Calculated properties

[r2SCAN] CaY2O4 (Cmcm): F_vib including zero-point energy at 50 K = 56 meV atom⁻¹, F_vib including zero-point energy at 100 K = 54 meV atom⁻¹, F_vib including zero-point energy at 200 K = 44 meV atom⁻¹, F_vib including zero-point energy at 298 K = 26 meV atom⁻¹, F_vib including zero-point energy at 600 K = -68 meV atom⁻¹, F_vib including zero-point energy at 1000 K = -249 meV atom⁻¹
[HSE06 + spin-orbit coupling] MgSb₄Se₇ (#12), CB electrons: Seebeck coefficient S at T = 900 K and doping concentration 1e+18 cm⁻³ = -280 μV K⁻¹, Seebeck coefficient S at T = 900 K and doping concentration 1e+19 cm⁻³ = -272 μV K⁻¹, Seebeck coefficient S at T = 900 K and doping concentration 1e+20 cm⁻³ = -126 μV K⁻¹